Computed values

Compound  System  Method  Remark  Electron barrier Φe at the interface with negative bound polarization charge [eV]  Electron injection barrier at the electrode to which the polarization points [eV]  Hole Schottky barrier height with polarization pointing away from the interface [eV]  Hole Schottky barrier height with polarization pointing toward the interface [eV]
polar Pca2_1 Hf0.5Zr0.5O2(111) slab between the (0001) faces of two ruthenium electrodes shorted together  6 cation planes thick, ordered alloy, at +1% biaxial strain, hcp Ru strained to fit the film, abrupt single-domain model, polarization counted from cubic fluorite  HSE06 band edges on the r2SCAN+rVV10 line-up  this method missed its lab check  2.25  2.44  3.45  3.26